Computed values

- GaN–amorphous B₀.₇Ba₀.₃O₁.₃₅ interface: dielectric-dependent PBE0 (remark: a learned potential made the glass) computed insulator gap 7.667 eV
- PbWO₄(001) covered by Cr(110): r2SCAN+rVV10 with HSE06 band edges electron barrier 1.11 eV
- P21/c ZrO2(11-1) on P21/m V2O5(001): r2SCAN+rVV10 with HSE06 band edges valence offset (film less substrate) 1.58 eV, conduction offset (film less substrate) 3.95 eV
- Ta₂C/β-Ga₂O₃(010) stack: r2SCAN with HSE06 band edges (remark: this method failed its lab check) electron barrier 0.20 eV, hole barrier 3.98 eV
- hexagonal NbN(101̄0) on KSmS₂(101̄4): r2SCAN+rVV10 (remark: this method failed a lab check: work of separation) work of separation 0.80 J/m²
- Mg/AlGaSb₂(110) stack: r2SCAN interface energy 0.08 J/m²
- TaSi₂(101̄1) covered by Cd(0001): r2SCAN+rVV10 work of separation 1.54 J/m², work of adhesion (at most twice the metal's surface energy) 0.92 J/m², contact angle 0 degrees, spacing 1.95 Å
- Ta₂C(011̄1) on CaSe(100): r2SCAN+rVV10 shortest distance across 2.76 Å, interface dipole 1.97 eV
- KMnF₃(110) on SiS₂(010): r2SCAN+rVV10 work of separation 0.23 J/m², shortest distance across 2.80 Å, interface dipole 0.26 eV
- AuPb₂/GaN(0001̄) stack: r2SCAN interface energy 1.41 J/m²
- InGaAs₂–amorphous Si₀.₉Al₀.₁O₁.₉₅ interface: dielectric-dependent PBE0 (remark: a learned potential made the glass; this method failed its lab check) computed insulator gap 9.317 eV
- BaTa on amorphous HfSiO4: r2SCAN (remark: a learned potential made the glass; this method failed a lab check: effective work function on HfO₂) effective work function 3.528 eV